First-principles data

HISS run on CsBH4(110) in F-43m, 12.8 Å thick finished: ionization energy = 7.59 eV